1. tetragonal RuIn$_3$ (space group #136), C$_{\mathrm{In}}$ defect, Wyckoff 4c, x = 0, y = 0.5, z = 0: DD-RSH-CAM transition level above valence band (+1/0) 0.19 eV, transition level below conduction band (+1/0) 0.19 eV
2. 1L-Bi$_2$Te$_3$/1L-SnS$_2$: r2SCAN+rVV10 with HSE06 band edges electron barrier from the lower sheet into the upper -0.346 eV
3. orthorhombic Fe$_2$Rh$_3$Al (space group #65): r2SCAN + SOC orbital moments (spins along b, Fe) 0.069 μB, orbital moments (spins along c, Fe) 0.069 μB
4. rhombohedral perovskite LaAlO$_3$, Mg$_{\mathrm{Al}}$-Sr$_{\mathrm{La}}$ complex: r²SCAN (remark: a level of Mg_Al–Sr_La may be missing) binding energy (positive if they attract) (Mg_Al(-1) + Sr_La(-1) → Mg_Al–Sr_La(-2)) -0.14 eV
5. tetragonal MnPt$_4$CuGa$_2$ (space group #123): r2SCAN + SOC orbital moments (spins along c, Mn) 0.024 μB, orbital moments (spins along a, Mn) 0.034 μB
6. BaFeAgP (space group P4/nmm): r2SCAN + SOC magnetic anisotropy constant 0.25 MJ/m³, magnetic anisotropy energy 0.14 meV per magnetic atom
7. cubic ordered Ga$_{0.875}$Al$_{0.125}$P (space group #216), V$_{\mathrm{Ga}}$ defect, on the 4a site, fractional coordinates 0, 0, 0: r2SCAN with HSE06 band edges (remark: further charges may be stable) transition level above valence band (+3/+1) 0.57 eV, transition level below conduction band (+3/+1) 1.70 eV
8. orthorhombic Bi$_2$CuMnSe$_5$ (space group #36): r2SCAN+rVV10 elastic constant (C44) 12.8 GPa